- amorphous HfO2 with a surface OH density of 6.7 nm⁻², F atom (bonded to C, and to Hf of the surface) of intact adsorbed CH3F, coverage 0.84 per nm²: r2SCAN+rVV10 (remark: one small patch, and a learned potential made the glass) bond distance R(F–C) 1.42 angstrom, distance from adsorbate F to the bonded surface Hf atom 2.42 angstrom, z coordinate relative to the highest non-hydrogen atom of the slab without adsorbate -1.3 angstrom